Relaxed structures from a DFT study of interstitial Hf at the 30° Shockley partial in Si (Fd-3m)

They can include metastable forms and reference structures, such as a clean host or a free molecule. Learned potentials proposed many of the starting structures, and made any amorphous part.

The defect in the perfect supercell (HfSi576, charge -2), relaxed in r2SCAN:
577
Lattice="20.0042 -18.8602 0 20.0042 18.8602 0 0 0 15.3993" pbc="T T T"
Si 20.01 -16.499 0.002
Si 22.231 -15.713 0.002
Si 15.56 -13.36 0.001
Si 22.232 -13.356 0.001
Si 17.783 -12.574 0.001
Si 24.455 -12.571 0.002
Si 11.113 -10.217 0.001
Si 17.783 -10.216 0
Si 24.445 -10.212 0.006
Si 13.336 -9.431 0.001
Si 20.005 -9.43 0
Si 26.663 -9.417 0.023
Si 13.337 -7.074 0.001
Si 20.006 -7.072 0
Si 26.673 -7.062 0.006
Si 8.89 -6.288 0.002
Si 15.559 -6.288 0
Si 22.229 -6.286 0
Si 28.895 -6.283 0.012
Si 8.891 -3.931 0.001
Si 15.559 -3.931 0
Si 22.227 -3.928 0
Si 28.886 -3.929 0.007
Si 35.578 -3.924 0.004
Si 4.444 -3.146 0.002
Si 11.113 -3.145 0.001
Si 17.782 -3.145 0
Si 24.45 -3.143 0
Si 31.104 -3.136 0.022
Si 4.445 -0.79 0.001
Si 11.113 -0.788 0
Si 17.78 -0.788 0
Si 24.448 -0.786 -0.001
Si 31.114 -0.78 0.006
Si 37.794 -0.78 0.001
Si 0.005 0.006 0.001
Si 6.665 -0.005 0.001
Si 13.336 -0.002 0
Si 20.002 0 0
Si 26.671 -0.001 -0.001
Si 33.341 -0.002 0.002
Si 6.667 2.35 0
Si 20 2.358 -0.002
Si 26.67 2.357 -0.001
Si 33.341 2.356 0.001
Si 8.886 3.133 0
Si 15.558 3.137 0
Si 22.224 3.145 -0.001
Si 28.893 3.144 0
Si 35.564 3.143 0.001
Si 8.892 5.487 0.002
Si 22.224 5.504 -0.001
Si 28.893 5.502 0
Si 24.447 6.289 0.001
Si 31.117 6.286 0.001
Si 11.083 8.598 0.042
Si 24.449 8.646 0.001
Si 20.01 9.432 0.003
Si 26.672 9.431 0.002
Si 13.373 11.838 0.047
Si 20.006 11.79 0.001
Si 26.672 11.788 0.002
Si 22.227 12.573 0.003
Si 22.227 14.93 0.002
Si 17.79 15.726 0.002
Si 13.398 9.394 0.112
Si 18.894 -15.717 1.926
Si 18.895 -13.36 1.926
Si 25.567 -13.356 1.926
Si 14.448 -12.574 1.926
Si 21.117 -12.573 1.926
Si 14.448 -10.217 1.925
Si 21.113 -10.215 1.927
Si 27.785 -10.212 1.934
Si 10.003 -9.431 1.926
Si 16.67 -9.431 1.925
Si 23.333 -9.428 1.929
Si 30.002 -9.421 1.931
Si 10.003 -7.073 1.926
Si 16.671 -7.074 1.925
Si 23.335 -7.07 1.928
Si 30.006 -7.069 1.929
Si 12.226 -6.288 1.926
Si 18.893 -6.288 1.925
Si 25.556 -6.284 1.928
Si 32.221 -6.28 1.933
Si 5.557 -3.93 1.927
Si 12.225 -3.931 1.925
Si 18.893 -3.931 1.925
Si 25.558 -3.926 1.928
Si 32.226 -3.928 1.935
Si 7.779 -3.145 1.927
Si 14.448 -3.146 1.926
Si 21.115 -3.144 1.925
Si 27.779 -3.137 1.928
Si 34.452 -3.147 1.924
Si 1.115 -0.784 1.926
Si 7.78 -0.789 1.926
Si 14.447 -0.789 1.924
Si 21.114 -0.786 1.924
Si 27.779 -0.782 1.928
Si 34.452 -0.79 1.926
Si 3.337 0.002 1.926
Si 10.002 -0.004 1.926
Si 16.67 -0.004 1.926
Si 23.337 0.001 1.924
Si 30.002 0.006 1.929
Si 36.675 -0.001 1.926
Si 3.338 2.359 1.926
Si 10.001 2.351 1.924
Si 16.668 2.353 1.924
Si 23.335 2.359 1.923
Si 30.003 2.361 1.927
Si 36.676 2.356 1.926
Si 5.56 3.145 1.925
Si 12.223 3.135 1.926
Si 18.889 3.146 1.923
Si 25.559 3.145 1.924
Si 32.228 3.143 1.926
Si 12.216 5.49 1.921
Si 18.887 5.504 1.92
Si 25.559 5.503 1.925
Si 32.229 5.5 1.926
Si 7.785 6.29 1.923
Si 14.442 6.26 1.919
Si 21.112 6.29 1.924
Si 27.782 6.288 1.926
Si 21.119 8.648 1.926
Si 27.784 8.645 1.926
Si 16.693 9.444 1.921
Si 23.341 9.432 1.928
Si 16.68 11.8 1.924
Si 23.34 11.789 1.927
Si 18.901 12.577 1.929
Si 25.562 12.573 1.928
Si 18.899 14.934 1.926
Si 21.119 15.719 1.927
Si 14.486 8.616 1.99
Si 24.452 -12.571 3.85
Si 26.672 -7.07 3.85
Si 15.559 -6.29 3.85
Si 28.895 -6.285 3.848
Si 15.559 -3.933 3.849
Si 17.781 -0.791 3.849
Si 24.447 -0.783 3.85
Si 20.002 0.001 3.849
Si 33.339 -0.001 3.85
Si 6.67 2.357 3.85
Si 13.334 2.351 3.85
Si 20.001 2.36 3.848
Si 8.892 3.143 3.849
Si 22.224 3.146 3.849
Si 8.89 5.501 3.849
Si 22.223 5.503 3.848
Si 11.111 6.289 3.845
Si 17.778 6.289 3.847
Si 24.447 6.289 3.85
Si 11.102 8.648 3.85
Si 15.556 12.576 3.847
Si 20.007 -16.503 3.851
Si 22.229 -15.716 3.851
Si 15.56 -13.36 3.851
Si 22.23 -13.358 3.85
Si 17.782 -12.574 3.851
Si 11.115 -10.217 3.851
Si 17.78 -10.217 3.85
Si 24.445 -10.213 3.852
Si 13.337 -9.432 3.85
Si 20 -9.43 3.851
Si 26.666 -9.428 3.852
Si 13.337 -7.075 3.85
Si 20.001 -7.073 3.851
Si 8.893 -6.288 3.851
Si 22.222 -6.287 3.851
Si 8.893 -3.931 3.851
Si 22.224 -3.929 3.85
Si 28.892 -3.927 3.85
Si 35.563 -3.928 3.85
Si 4.448 -3.144 3.852
Si 11.115 -3.146 3.851
Si 17.781 -3.147 3.85
Si 24.447 -3.141 3.85
Si 31.114 -3.135 3.852
Si 4.448 -0.786 3.851
Si 11.114 -0.789 3.85
Si 31.113 -0.78 3.853
Si 37.788 -0.787 3.85
Si 0.001 0 3.851
Si 6.67 0 3.851
Si 13.338 -0.005 3.852
Si 26.669 0.006 3.851
Si 26.668 2.362 3.851
Si 33.34 2.356 3.851
Si 15.557 3.137 3.85
Si 28.891 3.148 3.851
Si 35.563 3.142 3.851
Si 15.557 5.494 3.85
Si 28.893 5.504 3.851
Si 31.117 6.286 3.851
Si 17.787 8.649 3.852
Si 24.453 8.647 3.851
Si 13.319 9.443 3.862
Si 20.009 9.434 3.852
Si 26.675 9.431 3.852
Si 13.33 11.799 3.851
Si 20.01 11.792 3.853
Si 26.676 11.788 3.851
Si 22.231 12.574 3.854
Si 22.23 14.932 3.852
Si 17.782 15.716 3.85
Si 18.894 -15.718 5.776
Si 18.895 -13.36 5.775
Si 25.563 -13.357 5.774
Si 14.447 -12.575 5.776
Si 21.117 -12.573 5.775
Si 14.447 -10.217 5.776
Si 21.111 -10.215 5.775
Si 27.779 -10.212 5.773
Si 10.005 -9.431 5.776
Si 16.669 -9.432 5.775
Si 23.331 -9.429 5.774
Si 30.001 -9.428 5.772
Si 10.004 -7.074 5.777
Si 16.668 -7.075 5.775
Si 23.336 -7.071 5.774
Si 30.003 -7.07 5.773
Si 12.227 -6.29 5.776
Si 18.889 -6.29 5.775
Si 25.559 -6.286 5.773
Si 32.225 -6.282 5.774
Si 5.56 -3.929 5.777
Si 12.227 -3.933 5.775
Si 18.892 -3.933 5.774
Si 25.559 -3.928 5.773
Si 32.223 -3.925 5.774
Si 7.782 -3.144 5.776
Si 14.45 -3.149 5.775
Si 21.112 -3.143 5.774
Si 27.782 -3.141 5.774
Si 34.449 -3.144 5.775
Si 1.113 -0.786 5.776
Si 7.782 -0.787 5.775
Si 14.449 -0.794 5.774
Si 21.113 -0.785 5.774
Si 27.78 -0.784 5.774
Si 34.451 -0.787 5.775
Si 3.336 0 5.776
Si 10.004 -0.001 5.775
Si 16.671 -0.006 5.774
Si 23.336 0.003 5.774
Si 30.002 0.008 5.775
Si 36.674 -0.002 5.775
Si 3.337 2.358 5.776
Si 10.002 2.357 5.774
Si 16.67 2.351 5.773
Si 23.335 2.361 5.774
Si 30.002 2.362 5.776
Si 36.675 2.356 5.775
Si 5.559 3.145 5.775
Si 12.224 3.143 5.773
Si 18.89 3.145 5.774
Si 25.557 3.149 5.775
Si 32.227 3.143 5.775
Si 12.218 5.503 5.773
Si 18.888 5.504 5.774
Si 25.558 5.505 5.776
Si 32.229 5.5 5.776
Si 7.78 6.29 5.774
Si 14.441 6.287 5.772
Si 21.113 6.289 5.774
Si 27.781 6.29 5.776
Si 14.443 8.648 5.773
Si 21.12 8.647 5.775
Si 27.786 8.646 5.776
Si 16.668 9.437 5.774
Si 23.343 9.432 5.776
Si 16.666 11.794 5.775
Si 23.345 11.789 5.776
Si 18.892 12.575 5.776
Si 25.566 12.573 5.776
Si 18.894 14.932 5.776
Si 21.117 15.716 5.776
Si 20.006 -16.503 7.7
Si 22.229 -15.716 7.701
Si 15.56 -13.361 7.701
Si 22.23 -13.358 7.7
Si 17.782 -12.574 7.7
Si 24.451 -12.572 7.7
Si 11.115 -10.217 7.702
Si 17.78 -10.217 7.7
Si 24.445 -10.213 7.695
Si 13.337 -9.432 7.702
Si 20 -9.431 7.699
Si 26.664 -9.428 7.695
Si 13.337 -7.075 7.702
Si 20.001 -7.074 7.698
Si 26.67 -7.07 7.696
Si 8.893 -6.288 7.701
Si 15.559 -6.29 7.701
Si 22.222 -6.287 7.697
Si 28.894 -6.287 7.699
Si 8.893 -3.931 7.701
Si 15.559 -3.934 7.701
Si 22.225 -3.929 7.698
Si 28.892 -3.928 7.697
Si 35.563 -3.928 7.699
Si 4.447 -3.144 7.7
Si 11.115 -3.146 7.7
Si 17.782 -3.148 7.699
Si 24.446 -3.141 7.697
Si 31.114 -3.138 7.696
Si 4.448 -0.786 7.701
Si 11.115 -0.789 7.699
Si 17.782 -0.791 7.698
Si 24.447 -0.784 7.697
Si 31.113 -0.782 7.697
Si 37.787 -0.787 7.7
Si 0.001 0 7.701
Si 6.67 -0.001 7.701
Si 13.338 -0.005 7.697
Si 20.003 0.001 7.699
Si 26.669 0.005 7.697
Si 33.339 -0.001 7.7
Si 6.67 2.357 7.7
Si 13.335 2.351 7.696
Si 20.001 2.359 7.699
Si 26.668 2.361 7.699
Si 33.34 2.356 7.7
Si 8.892 3.143 7.7
Si 15.558 3.137 7.696
Si 22.224 3.146 7.7
Si 28.891 3.149 7.7
Si 35.563 3.142 7.7
Si 8.89 5.501 7.698
Si 15.557 5.494 7.694
Si 22.223 5.504 7.7
Si 28.892 5.505 7.701
Si 11.111 6.289 7.701
Si 17.778 6.29 7.701
Si 24.447 6.29 7.701
Si 31.117 6.286 7.701
Si 11.102 8.647 7.695
Si 17.787 8.649 7.697
Si 24.453 8.647 7.701
Si 13.318 9.442 7.683
Si 20.008 9.433 7.698
Si 26.675 9.431 7.7
Si 13.329 11.798 7.696
Si 20.008 11.791 7.699
Si 26.675 11.788 7.702
Si 15.555 12.576 7.704
Si 22.23 12.574 7.699
Si 22.23 14.932 7.701
Si 17.782 15.716 7.701
Si 18.894 -15.717 9.626
Si 18.895 -13.36 9.625
Si 25.567 -13.357 9.623
Si 14.448 -12.574 9.626
Si 21.117 -12.573 9.625
Si 14.448 -10.217 9.626
Si 21.113 -10.216 9.623
Si 27.782 -10.213 9.612
Si 10.003 -9.431 9.626
Si 16.67 -9.432 9.626
Si 23.333 -9.429 9.62
Si 29.999 -9.423 9.613
Si 10.003 -7.074 9.627
Si 16.671 -7.075 9.626
Si 23.334 -7.071 9.62
Si 30.004 -7.071 9.618
Si 12.225 -6.289 9.626
Si 18.894 -6.289 9.625
Si 25.555 -6.284 9.618
Si 32.22 -6.285 9.615
Si 5.557 -3.931 9.626
Si 12.226 -3.932 9.626
Si 18.893 -3.932 9.624
Si 25.557 -3.927 9.619
Si 32.227 -3.93 9.614
Si 7.779 -3.146 9.626
Si 14.448 -3.146 9.624
Si 21.115 -3.144 9.623
Si 27.779 -3.139 9.62
Si 34.451 -3.148 9.626
Si 1.115 -0.784 9.626
Si 7.78 -0.789 9.626
Si 14.447 -0.789 9.624
Si 21.114 -0.786 9.623
Si 27.779 -0.783 9.621
Si 34.452 -0.791 9.624
Si 3.336 0.001 9.626
Si 10.002 -0.004 9.624
Si 16.671 -0.004 9.621
Si 23.337 0.001 9.624
Si 30.002 0.006 9.62
Si 36.675 -0.002 9.626
Si 3.338 2.359 9.625
Si 10.002 2.351 9.624
Si 16.669 2.352 9.622
Si 23.335 2.359 9.624
Si 30.003 2.361 9.623
Si 36.675 2.356 9.625
Si 5.56 3.144 9.625
Si 12.224 3.135 9.62
Si 18.889 3.145 9.624
Si 25.558 3.145 9.625
Si 32.228 3.143 9.625
Si 12.217 5.489 9.624
Si 18.887 5.505 9.627
Si 25.558 5.503 9.626
Si 32.229 5.5 9.626
Si 7.785 6.289 9.625
Si 14.442 6.26 9.626
Si 21.111 6.29 9.625
Si 27.781 6.289 9.626
Si 14.487 8.617 9.555
Si 21.118 8.648 9.624
Si 27.784 8.646 9.626
Si 16.693 9.445 9.629
Si 23.34 9.432 9.623
Si 16.677 11.8 9.627
Si 23.339 11.789 9.626
Si 18.899 12.577 9.623
Si 25.561 12.573 9.625
Si 18.898 14.934 9.626
Si 21.118 15.719 9.625
Si 13.394 9.383 11.434
Si 22.232 -13.357 11.55
Si 24.454 -12.572 11.548
Si 24.444 -10.213 11.543
Si 26.662 -9.418 11.525
Si 20.006 -7.073 11.55
Si 26.67 -7.063 11.54
Si 22.229 -6.286 11.549
Si 28.892 -6.286 11.535
Si 15.559 -3.931 11.55
Si 22.227 -3.929 11.548
Si 28.886 -3.932 11.542
Si 35.577 -3.925 11.547
Si 17.782 -3.145 11.549
Si 24.45 -3.143 11.548
Si 31.102 -3.136 11.524
Si 17.781 -0.788 11.548
Si 24.448 -0.786 11.548
Si 31.113 -0.779 11.543
Si 13.336 -0.002 11.548
Si 20.003 0.001 11.548
Si 26.671 -0.001 11.549
Si 33.341 -0.003 11.549
Si 6.667 2.35 11.549
Si 13.334 2.354 11.548
Si 20.001 2.359 11.549
Si 26.67 2.357 11.55
Si 33.34 2.355 11.55
Si 8.887 3.133 11.549
Si 15.558 3.136 11.546
Si 22.224 3.145 11.549
Si 8.893 5.487 11.546
Si 22.223 5.503 11.55
Si 24.447 6.289 11.55
Si 11.083 8.598 11.499
Si 20.009 9.433 11.548
Si 13.37 11.83 11.504
Si 20.009 -16.499 11.55
Si 22.231 -15.714 11.551
Si 15.56 -13.36 11.55
Si 17.783 -12.574 11.551
Si 11.113 -10.217 11.551
Si 17.783 -10.216 11.551
Si 13.336 -9.432 11.551
Si 20.005 -9.43 11.55
Si 13.337 -7.074 11.551
Si 8.89 -6.288 11.551
Si 15.559 -6.288 11.55
Si 8.89 -3.931 11.551
Si 4.444 -3.146 11.551
Si 11.113 -3.145 11.55
Si 4.445 -0.79 11.551
Si 11.113 -0.789 11.55
Si 37.793 -0.781 11.55
Si 0.004 0.005 11.551
Si 6.665 -0.005 11.55
Si 28.892 3.144 11.55
Si 35.564 3.143 11.55
Si 15.557 5.491 11.552
Si 28.893 5.501 11.551
Si 11.111 6.266 11.551
Si 17.775 6.291 11.552
Si 31.117 6.286 11.551
Si 17.789 8.649 11.555
Si 24.449 8.646 11.55
Si 26.671 9.431 11.55
Si 20.005 11.79 11.551
Si 26.671 11.788 11.551
Si 15.576 12.584 11.555
Si 22.226 12.573 11.55
Si 22.227 14.93 11.551
Si 17.79 15.725 11.55
Si 18.898 -15.714 13.476
Si 18.898 -13.357 13.475
Si 25.56 -13.367 13.474
Si 14.448 -12.575 13.476
Si 21.12 -12.571 13.475
Si 14.448 -10.217 13.476
Si 21.12 -10.214 13.475
Si 27.7 -10.242 13.473
Si 29.876 -9.491 13.469
Si 10.001 -9.431 13.476
Si 16.67 -9.431 13.475
Si 23.342 -9.426 13.474
Si 10.002 -7.073 13.476
Si 16.671 -7.074 13.475
Si 23.344 -7.069 13.474
Si 29.958 -7.037 13.473
Si 12.224 -6.288 13.475
Si 18.894 -6.287 13.475
Si 25.568 -6.285 13.473
Si 32.243 -6.142 13.48
Si 5.556 -3.931 13.476
Si 12.225 -3.931 13.475
Si 18.893 -3.93 13.474
Si 25.56 -3.928 13.473
Si 32.227 -3.839 13.471
Si 7.778 -3.146 13.476
Si 14.447 -3.145 13.475
Si 21.116 -3.143 13.474
Si 27.785 -3.149 13.474
Si 34.478 -3.136 13.475
Si 1.114 -0.786 13.476
Si 7.779 -0.789 13.475
Si 14.447 -0.788 13.474
Si 21.114 -0.785 13.473
Si 27.782 -0.791 13.474
Si 34.459 -0.78 13.475
Si 3.334 -0.002 13.476
Si 10.001 -0.003 13.475
Si 16.67 -0.003 13.473
Si 23.337 0 13.474
Si 30.004 -0.003 13.474
Si 36.681 0.005 13.475
Si 3.335 2.355 13.476
Si 10.001 2.353 13.474
Si 16.667 2.353 13.473
Si 23.335 2.358 13.474
Si 30.005 2.356 13.475
Si 36.679 2.361 13.475
Si 5.556 3.138 13.475
Si 12.223 3.141 13.473
Si 18.889 3.145 13.473
Si 25.558 3.145 13.474
Si 32.228 3.141 13.475
Si 12.222 5.491 13.472
Si 18.889 5.503 13.473
Si 25.558 5.502 13.475
Si 32.229 5.499 13.475
Si 7.782 6.261 13.474
Si 14.44 6.272 13.471
Si 21.112 6.29 13.474
Si 27.781 6.288 13.475
Si 14.504 8.607 13.471
Si 21.118 8.648 13.475
Si 27.782 8.645 13.475
Si 16.683 9.443 13.476
Si 23.339 9.431 13.475
Hf 12.225 10.218 13.473
Si 16.679 11.794 13.475
Si 23.337 11.788 13.476
Si 18.894 12.576 13.476
Si 25.559 12.573 13.476
Si 18.896 14.934 13.476
Si 21.116 15.718 13.476
Si 13.334 2.354 15.397
Si 15.556 5.492 15.391
Si 11.11 6.267 15.392
Si 17.775 6.291 15.395
Si 17.791 8.649 15.394
Si 15.58 12.585 15.397
